Simulation summary

| compound | system | functional | remark | wavenumber of the stiffest harmonic H mode [1/cm] | q_Bader(H) [e] |
|---|---|---|---|---|---|
| substitutional H on an O site in amorphous tin zinc oxide (Sn/Zn = 1/1) | one H–Zn bond (1.75 Å) and one H–Sn bond (1.79 Å), first O neighbour of H at 2.66 Å, defect in the -1 charge state | r2SCAN | a learned potential made the glass; this method's wavenumbers just missed their lab check | 1678 | -0.45 |
| interstitial H in amorphous In-Ga-Sn-O with an In:Ga:Sn atomic ratio of 1:1:1 | one H–Ga bond (1.71 Å) and one H–Sn bond (1.83 Å), first O neighbour of H at 2.33 Å, defect in the -1 charge state | r2SCAN | a learned potential made the glass; this method's wavenumbers just missed their lab check | 1813 | -0.46 |
| substitutional H on an O site in amorphous indium hafnium oxide (In/Hf = 5/1) | In–H–In bridge in charge state +1, bonds of 1.92 and 1.93 Å, min. H···O separation 2.62 Å | r2SCAN | a learned potential made the glass; this method's wavenumbers just missed their lab check | 1258 | -0.44 |
| H_O (one H on an O site) in amorphous In-Al-Zn oxide with In:Al:Zn = 3:1:2 | charge state -1, H–Zn bond 1.78 Å, H–In bonds 1.85 and 2.44 Å, shortest H–O distance 2.64 Å | r2SCAN | a learned potential made the glass; this method's wavenumbers just missed their lab check | 1388 | -0.49 |
| H_O (one H on an O site) in amorphous In-Hf-Zn oxide with In:Hf:Zn = 3:1:2 | one H–In bond (1.85 Å) and one H–Hf bond (2.10 Å), first O neighbour of H at 2.44 Å, defect in the +1 charge state | r2SCAN | a learned potential made the glass; this method's wavenumbers just missed their lab check | 1620 | -0.54 |
| substitutional H on an O site in amorphous indium yttrium oxide (In/Y = 5/1) | In–H–In bridge in charge state -1, bonds of 1.88 and 1.93 Å, min. H···O separation 2.35 Å | r2SCAN | a learned potential made the glass; this method's wavenumbers just missed their lab check | 1246 | -0.45 |
| interstitial H in non-crystalline In-W oxide of metal ratio In:W = 14:1 | In–H–In bridge in charge state -1, bonds of 1.83 and 1.86 Å, min. H···O separation 2.57 Å | r2SCAN | a learned potential made the glass; this method's wavenumbers just missed their lab check | 1644 | -0.40 |
| interstitial H in amorphous In-Sb oxide (In:Sb = 5:1) | charge -1, with H bonded to Sb at 1.76 Å, and 2.39 Å from the nearest O | r2SCAN | a learned potential made the glass; this method's wavenumbers just missed their lab check | 1712 | -0.43 |
| interstitial H in amorphous In-Ga-Mg-O with an In:Ga:Mg atomic ratio of 1:1:1 | one H–In bond (1.81 Å) and one H–Mg bond (1.90 Å), first O neighbour of H at 2.38 Å, defect in the -1 charge state | r2SCAN | a learned potential made the glass; this method's wavenumbers just missed their lab check | 1598 | -0.56 |
| single H at an O vacancy in amorphous In-Ga-Sn-Zn-O with atomic ratio In:Ga:Sn:Zn = 2:1:1:2 | one H–Ga bond (1.62 Å) and one H–Sn bond (1.90 Å), first O neighbour of H at 2.51 Å, defect in the +1 charge state | r2SCAN | a learned potential made the glass; this method's wavenumbers just missed their lab check | 1912 | -0.49 |
| substitutional H on an O site in amorphous indium silicon oxide (In/Si = 14/1) | q = +1, μ₃-H with r(In–H) = 1.82, 2.02, 2.32 Å and shortest r(O···H) = 2.46 Å | r2SCAN | a learned potential made the glass; this method's wavenumbers just missed their lab check | 1559 | -0.45 |
| interstitial H in non-crystalline In-Mg oxide of metal ratio In:Mg = 5:1 | q = -1, μ₃-H with r(In–H) = 1.90, 1.97, 2.29 Å and shortest r(O···H) = 2.41 Å | r2SCAN | a learned potential made the glass; this method's wavenumbers just missed their lab check | 1426 | -0.46 |